Within binary-encounter-Bethe (BEB) theory on Hartree-Fock orbitals with an ωB97M-V threshold, gaseous Li(OH) (name: hydroxolithium) (remark: this method missed its lab check) is found to have a maximum total electron ionization cross section σ_max of 4.37 Å².
Substitutional Nb on the Zr site paired with interstitial H in baddeleyite (ZrO2) (charge -1, spin 1/2, about C1 symmetry, nucleus: O with 2 Zr at 2.03 to 2.14 Å and 1 Nb at 2.08 Å, 2.08 Å from the atom with the most spin) was studied in DD-PBE0 on HSE06 geometries, where its ¹⁷O isotropic hyperfine coupling constant equals 4.06 MHz, its anisotropic ¹⁷O hyperfine coupling constant b (A∥ = a + 2b) equals -3.45 MHz, its CQ(¹⁷O) equals -1.11 MHz and its net unpaired spin inside the atomic Voronoi polyhedron equals 0.037 electrons.
adsorbed atomic N on (111)-oriented iridium precovered with 1.9 × 10¹⁴ EtCp ligands/cm² (supercell area of 1.61 nm²) was studied in rev-vdW-DF2 (remark: this method missed its lab check on clean surfaces; the clean surface's cell may differ in width), where its change in adsorption energy relative to the clean surface (positive = weaker binding) equals 0.12 eV.
Within r²SCAN+rVV10, an In monomer on Zn(0001) is found to have an adatom–Zn bond length (shortest) at the most stable site of 2.88 angstrom, a Δz from the clean surface's topmost atom, at the most stable binding site of 2.34 angstrom, a Bader charge at the most stable site of 0.29 e and a magnitude of the Hirshfeld atomic spin population N↑ − N↓ of the adatom at the minimum-energy site of 0.00 μ_B.
Within a collision-limit estimate on CCSD(T)//PBE0-D3(BJ), the gas-phase reaction HfEt(OMe)3 → Hf(OMe)3 + Et (remark: not checked against measurements) is found to have a maximum possible log10 k∞ at 200 °C, k∞ in s⁻¹ of -12.7, a maximum possible log10 k∞ at 300 °C, k∞ in s⁻¹ of -7.0 and a maximum possible log10 k∞ at 400 °C, k∞ in s⁻¹ of -2.9.
Within HSE06-D3(BJ) on r²SCAN+rVV10 geometries, one Ar atom on free-standing pristine monolayer 1H-WSe2 (remark: r2SCAN+rVV10 missed its lab check on the few such cases measured; bonds of the sheet break open; new bonds form within the sheet; partly strain, at r2SCAN+rVV10's lattice constant) is found to have a transition-state energy ETS for crossing the membrane, relative to the free gas of 9.84 eV.
Within r²SCAN+rVV10 on r²SCAN geometries, cleavage on the (101) plane of Ga2O3 (C2/m) (β-gallia-type structure, axes b < c < a, β = 104°, a corrugated cut whose sides interlock by 1.27 Å, with Ga outermost on both sides) (remark: not checked against measurements; this cut was chosen for its relaxed work, and a flat one may break fewer bonds) is found to have an unrelaxed work of separation (both surfaces combined) of 6.17 J/m^2 and a maximum traction under rigid separation (estimated at the r2SCAN peak-traction opening) of 46.4 GPa.
Within r²SCAN+rVV10, wurtzite Al0.67Sc0.33N with 8.33% Hf on the cation sublattice and 8.33% C on the anion sublattice (fully relaxed, single Al28Sc16Hf4C4N44 SQS, single domain) (remark: not checked against measurements) is found to have a piezoelectric stress constant e33 of 3.04 C m⁻², a piezoelectric stress constant e31 of -0.79 C m⁻², a piezoelectric stress constant e15 of -0.18 C m⁻² and an e31,f of -3.03 C m⁻².
Within GGA-PBEsol, a 5-atom Mg cluster on bare rutile TiO2(110) (unreacted with the surface) (remark: the same calculation in r2SCAN+rVV10 missed its lab check; a larger cell may hold a lower, longer shape; depends on the slab's thickness) is found to have an E(heaped or upright) − E(flat-lying) of -0.16 eV.
A substitutional Ag dopant in Si (charge +1, spin 1, about Cs symmetry, nucleus: Si with 4 Si at 2.35 to 2.36 Å, 3.75 Å from the atom with the most spin, mean of 2 alike) was studied in HSE06 (remark: the ground state is unsure; the isotropic part lacks core polarization), where its ²⁹Si Fermi contact term equals -9.50 MHz and its anisotropic HF interaction constant b for ²⁹Si (defined by A∥ = a + 2b) equals -2.47 MHz.
An O atom (bonded to 4 Zn at 1.85 to 2.48 Å) in amorphous GaZnO_x (Ga/Zn = 1/2) (pristine structure from quench run 4) was studied in r²SCAN (remark: such values missed their lab check; a learned potential made the glass), where its oxygen-17 quadrupolar coupling C_Q equals 3.22 MHz and its quadrupolar asymmetry parameter ηQ equals 0.68.
Within r²SCAN+rVV10, the ligand transfer F* + SiCl4 → Cl* + SiFCl3, which hands Cl to a top Hf atom (originally bonded to 6 F; already with 2 Cl in place of as many F) on HfF4 (100) (1.52 nm² supercell) is found to have a qTS(Hf) of the reacting atom (Bader) of 2.74 e, a qTS(F) of the reacting atom (Bader) of -0.84 e, a qTS(Si) of the reacting atom (Bader) of 3.02 e and a qTS(Cl) of the reacting atom (Bader) of -0.67 e.
an N vacancy with added H near the interface of Si3N4 on the polar faces of GaN (d = 6.0 Å into GaN, interface 2: N-polar GaN(000-1)/Si3N4) was studied in HSE06 (remark: one site in one model; the passivant doesn't stay bonded at the defect; this method missed its lab check), where its +2/0 trap level above the GaN valence band edge equals 2.20 eV.
Within binary-encounter-Bethe (BEB) theory on G0W0 levels//ωB97X-D3(BJ), gaseous CH (name: methylidyne) (remark: not checked against measurements) is found to have a total electron-impact ionization cross section at 12 eV of 0.0768 Å², a total electron-impact ionization cross section at 15 eV of 0.461 Å², a total electron-impact ionization cross section at 20 eV of 1.03 Å², a total electron-impact ionization cross section at 30 eV of 1.83 Å², a total electron-impact ionization cross section at 50 eV of 2.45 Å² and a total electron-impact ionization cross section at 70 eV of 2.56 Å².
Substitutional W on the Hf site paired with a Hf monovacancy in monoclinic HfO2 (charge -3, spin 1/2, about C1 symmetry, nucleus: O with 1 W at 1.81 Å and 1 Hf at 2.06 Å, 1.81 Å from the atom with the most spin) was studied in HSE06, where its ¹⁷O A-tensor eigenvalue of smallest magnitude equals 2.48 MHz, its ¹⁷O principal hyperfine coupling constant (middle by magnitude) equals -2.65 MHz, its largest-magnitude principal value of the ¹⁷O hyperfine tensor equals 8.13 MHz and its core contribution to the ¹⁷O Fermi contact term equals -1.98 MHz.
Within HISS, interstitial Si near the interface of HfO2/SiO2 on Si(001) (2.2 Å into the amorphous SiO2 from interface 2, the first interface of SiO2 with HfO2, bonded to 4 O at charge +2, bonded to 2 O at charge 0) (remark: one site in one model; one charge is only metastable; includes a wider rearrangement of the stack; the defect moves or rebonds away from this site; not converged with the cell's size; its depth differs with its charge; the same calculation in HSE06 missed its lab check) is found to have a Fermi energy relative to the Si VBM at which charge states +2 and +1 are equally stable of 1.44 eV.
Within r²SCAN, Cu diffusion along the coincidence interface between Rh (111) and the Al-terminated (0001) face of α-Al2O3 (3:1 surface unit cells, twist angle 30°, in-plane strain in Al2O3 of -2.2% and -2.2%) (remark: this method missed its lab check; an idealized interface; the cell's two interfaces act on each other across the thin layer) is found to have an activation energy for migration of the Cu–vacancy pair on Rh sites along [-101] of 1.48 eV, an activation energy for migration of the Cu–vacancy pair on Rh sites along [1-21] of 1.48 eV, a barrier to copper migration by an interstitial or interstitialcy mechanism along [-101] of 1.32 eV and a barrier to copper migration by an interstitial or interstitialcy mechanism along [1-21] of 1.32 eV.
The etch step (*Ge)3Ge(NH2) + HF(g) → (*Ge)2GeF(NH2) + *GeH (HF breaking the Ge-Ge back bond) on Ge(111) with one H on each top Ge atom (1.25 nm² supercell) was studied in r²SCAN+rVV10 (remark: not checked against measurements), where its reactant adsorption energy before reaction (negative means binding) equals -0.67 eV and its reaction energy from the separated reactants to the product equals 0.38 eV.
Within r²SCAN+rVV10, gallium-doped ZrO2, antipolar orthorhombic phase (Pbca), 6.25% of cation sites doped, 1.56% of oxygen sites vacant as compensation (+3% biaxial strain relative to the polar phase's (001) plane, lowest-energy orientation for this phase, one Zr30Ga2O63 SQS cell) is found to have a volume per cation of 34.52 Å³ and a σin-plane, mean (+ tensile, − compressive) of 10.4 GPa.
Within r²SCAN, (100) cleavage through a layer of substitutional Re on Mo sites in Mo (Im-3m, cubic) (Γ_Re = 2.52 nm⁻² (1 per 4 primitive 2D cells), cell charge q = 0, cleaved between atomic planes spaced by 1.58 Å) (remark: r2SCAN probably overstates the clean faces' magnetism) is found to have a largest local moment μ_max for a cleavage gap opened by 2.2 Å without relaxation of 0.71 μ_B and a maximum atomic moment m_max in the large-separation limit of rigid cleavage of 0.74 μ_B.
Within optB86b-vdW on r²SCAN geometries, dissolved Na in NbSi2 (P6222) (rich limits set by the pure elements or spontaneous vacancies, ignoring other compounds) (remark: the same calculation in r2SCAN missed its lab check) is found to have a Nb-rich equilibrium activation enthalpy of diffusion via V_Si, with its most stable site as the zero of energy of 2.36 eV and a Si-rich equilibrium activation enthalpy of diffusion via V_Si, with its most stable site as the zero of energy of 3.96 eV.
Mo hopping between interstitial positions in HfB2 (P6/mmm, hexagonal) was studied in PBEsol on r²SCAN geometries (remark: not checked against measurements; a lower path may be missing), where its Em in the (001) plane equals 1.83 eV, its upper bound on the 3D migration barrier equals 2.07 eV and its direct interstitial hopping barrier (no intermediate substitutional configuration) equals 0.86 eV.
Si on Ga's site next to a vacancy of Ga in wurtzite GaN (P63mc) (charge -2, C1 symmetry, local vibrational mode: the 5th highest of 6 found about its light atoms, in a phonon gap) was studied in r²SCAN (remark: its lab check passed, but had no case like this; the defect has a further local mode, which wasn't calculated), where its mode frequency (harmonic) equals 408 cm^-1 and its harmonic wavenumber for ²⁸Si → ³⁰Si isotopic substitution at the Si atom of the defect equals 402 cm^-1.
Within optB86b-vdW on r²SCAN geometries, Ir diffusion via vacancies in TiC (Fm-3m, cubic) (on the Ti sublattice, in a pair with one Ti vacancy) (remark: not checked against measurements) is found to have an Eb(solute–vacancy), with Eb > 0 for attraction of 0.87 eV.